Calculated properties

At the r2SCAN+rVV10 level, Ba3(PO4)2 (R-3m) shows a formation energy of -3.22 eV per atom. In experiments on Ba3(PO4)2 (R-3m), the formation enthalpy is -4174 kJ/mol (298.15 K).
According to r2SCAN, Co8Ge (I4/mmm) has a formation energy of 0.03 eV per atom.
According to r2SCAN, CeNiGa6 (P4/mmm) has a formation energy of -0.49 eV per atom.
At the r2SCAN+rVV10 level, hexagonal La2O3 (P-3m1) shows a formation energy of -3.74 eV per atom. In the lab, it shows a formation enthalpy of -428.5 kcal/mol, or -3.716 eV/atom (298 K).
At the r2SCAN+U level, Cu2Mg(PO4)2 (P-1, no. 2) shows a formation energy of -2.13 eV per atom.
At the r2SCAN level, Mn11Ge8 (Pnma, no. 62) shows a formation energy of -0.15 eV per atom.
According to r2SCAN, TaCu3 (Fm-3m, no. 225) has a formation energy of 0.11 eV per atom.
At the r2SCAN+U level, SrMoF6 (C2/m, no. 12) shows a formation energy of -3.31 eV per atom.
According to HSE06, KLaO2 (R-3m, no. 166) has a formation energy of -2.69 eV per atom.
According to r2SCAN, Fe5Ga3Ge2 (P4/mmm, no. 123) has a formation energy of 0.08 eV per atom.
According to HSE06, zircon (ZrSiO4) has a formation energy of -3.29 eV per atom. In experiments on it, the formation enthalpy is -2033.4 kJ/mol, or -3.5125 eV/atom (zircon).
At the r2SCAN+rVV10 level, Ba3In2WO9 (P-3m1, no. 164) shows a formation energy of -2.68 eV per atom.
At the HSE06+D3 level, LiInTe2 (I-42d, no. 122) shows a formation energy of -0.71 eV per atom.
At the r2SCAN+U level, wolframite-type MgWO4 (P2/c, no. 13) shows a formation energy of -2.60 eV per atom. In the lab, it shows a formation enthalpy of -1533.9 kJ/mol (monoclinic, 298 K).
At the r2SCAN level, Ca2Pt2Ge (Fdd2, no. 43) shows a formation energy of -1.02 eV per atom.
At the r2SCAN level, CrAl4 (Im-3m, no. 229) shows a formation energy of 0.06 eV per atom. In the lab, CrAl4 (ε) shows a formation enthalpy of -85.9 kJ/mol.
According to r2SCAN+U, CaV3O6 (P21/c, no. 14) has a formation energy of -2.74 eV per atom.
At the r2SCAN level, LiBeN (P21/c, no. 14) shows a formation energy of -1.00 eV per atom.
At the HSE06+D3 level, Tl2CN2 (P-1, no. 2) shows a formation energy of 0.17 eV per atom.
According to r2SCAN+rVV10, Ag2MgSnSe4 (I-42m, no. 121) has a formation energy of -0.55 eV per atom.
According to r2SCAN, SnSiO4 (I-4, no. 82) has a formation energy of -2.21 eV per atom.
At the r2SCAN level, Th2MnC4 (Ibam, no. 72) shows a formation energy of -0.31 eV per atom.
At the r2SCAN level, Sr2SF2 (P-3m1) shows a formation energy of -3.50 eV per atom.
According to optB86b-vdW, CuSbSe (Pnma, no. 62) has a formation energy of -0.09 eV per atom.
According to r2SCAN, Sc4AuCd3 (P4/mmm, no. 123) has a formation energy of -0.46 eV per atom.
At the r2SCAN level, Cu2Au5 (I4/mmm, no. 139) shows a formation energy of -0.04 eV per atom.
At the r2SCAN+rVV10 level, MgAlO(PO4) (P21/c, no. 14) shows a formation energy of -2.98 eV per atom. Experimentally, MgAlO(PO4) (phase not stated) has a formation enthalpy of -2394 kJ/mol.
At the rev-vdW-DF2 level, InAsSe3 (Cmc21, no. 36) shows a formation energy of -0.31 eV per atom.
According to r2SCAN+U, MgNi4O8 (R-3m) has a formation energy of -1.19 eV per atom.
At the r2SCAN+rVV10 level, CuCdGaS3 (I-42d, no. 122) shows a formation energy of -0.71 eV per atom.
At the r2SCAN+rVV10 level, Sc4AsTe3 (I4/mmm, no. 139) shows a formation energy of -1.38 eV per atom.
At the r2SCAN level, CsNaS (P4/nmm, no. 129) shows a formation energy of -1.29 eV per atom.